{"formula": "RbGeSbBr₆", "sg": "P312, trigonal", "case": "ε_[0001] = +1%, uniaxial", "xc": "DFT-PBEsol", "E_strain [meV atom⁻¹]": 0.062, "uniaxial stress (+ tensile, − compressive) [GPa]": 0.053}
{"formula": "rock salt SrO", "sg": "Fm3̄m, cubic", "case": "biaxial ε∥ = -2.4%, (110) plane", "xc": "rigid-ion Morse (force field)", "E_strain [meV atom⁻¹]": 9.013, "mean biaxial stress (tension positive) [GPa]": -3.653}